HfVB2 in Pmn21, #31 / DFT-PBEsol / energy of formation -0.75 eV per atom
Nb2WMoSe8 in Pmm2, #25, chlorine substituting for selenium (site 2 of 4), 1 in 16 / r²SCAN+rVV10 / density of states within about 0.4 eV of the Fermi level 0.291 states/eV per atom
ZnSiO3 in C2/m, #12 / PBEsol+D3(BJ) (remark: doubtful) / hole mass (harmonic mean over directions) 1.161 m_e
BaCo2As2 in I4/mmm, #139, (101) surface plane, 11.1 Å film / DFT-r2SCAN (remark: doubtful) / net moment 0.13 μB per atom
GeSi2N4 in Pm, #6, neutral missing nitrogen atom (site 6 of 8), 28-atom cell / DFT-r2SCAN / mean outward shift of the defect site's first shell of neighbours -0.112 Å / largest shift of a host atom 0.117 Å
HgZnSe2 in P63mc, #186, (10-10) surface plane, 11.0 Å film / DFT-PBE / surface energy 0.21 J/m²
RbKBrI in R3m, #160, neutral antisite rubidium on the potassium sublattice, 28-atom cell, from the pure elements / DFT-PBEsol (remark: doubtful: it includes the strain energy of another functional's geometry) / defect formation energy 0.02 eV
Ga3SbAs2 in P3m1, #156, (11-20) surface plane, 4.2 Å film / DFT-PBE / surface energy 0.38 J/m²
W3Mo2Si10 in C2/m, #12, (001) surface plane, 14.8 Å film / LDA (VWN) (remark: doubtful: it includes the strain energy of another functional's geometry) / surface energy 2.50 J/m²
Sb4S3Te3 in C2/m, #12, (010) surface plane, 8.2 Å film / DFT-r2SCAN / ionization potential 5.01 eV
wurtzite AlAs, (10-10) surface plane, 10.4 Å film / HSE03 / calculated band gap 2.03 eV [expt.: bulk AlAs (F-43m): band gap 2.16 eV (approximate)]
LiIrGa2 in Fm-3m, #225, (110) surface plane, 6.4 Å film / DFT (LDA) / work function 4.60 eV
SrB4S7 in Pmn21, #31, barium substituting for strontium, 1 in 4 / DFT-PBEsol / lattice constant a 13.11 Å / lattice constant b 5.476 Å / lattice constant c 5.278 Å / mean distance from the doped site to its 12 nearest neighbours 3.282 Å / change in volume per atom 0.927 %
In3GaSbP3 in Amm2 / DFT-PBEsol / density 5.003 g/cm³ / mean distance to the nearest neighbour 2.486 Å / lattice constant a 4.203 Å / lattice constant b 8.368 Å / lattice constant c 11.87 Å / mean distance from Sb to its 4 nearest neighbours 2.681 Å
TiVO4 in Pmn21, #31, (100) surface plane, 3.7 Å film / DFT-PBEsol / mean distance to the nearest neighbour 1.768 Å / distance between the film's outermost nuclei 2.346 Å / shortest distance between two atoms 1.746 Å
BaPbAlTaO6 in F-43m, #216 / HSE06@PBE / calculated band gap 4.77 eV
Li4Cd2SiGeO8 in Pm / DFT (LDA) (remark: doubtful) / hole mass (harmonic mean over directions) 1.874 m_e
W4Ag in Fmmm, #69, (010) surface plane, 6.7 Å film / EAM (force field) / surface energy 2.14 J/m²
Al4TeSeS2, freestanding sheet / DFT-PBE (remark: doubtful) / electron affinity 3.86 eV
anhydrite (CaSO4), (100) surface plane, 10.5 Å film / MS2 (remark: doubtful: it includes the strain energy of another functional's geometry) / surface energy 0.31 J/m²
wolframite InTaO4 in P2/c, #13, (001) surface plane, 10.3 Å film / r²SCAN+rVV10 / surface energy 1.75 J/m²
GeIn2Te4 in R-3m, #166, freestanding sheet, 2 layers / r²SCAN+rVV10 / work function 5.32 eV
MnP-type PdGe in Pnma, (010) surface, 3.6 Å film / DFT-PBEsol / surface energy 1.15 J/m²
Zr6NiTe2 in P-62m / DFT-r2SCAN / density of states within about 0.4 eV of the Fermi level 0.634 states/eV per atom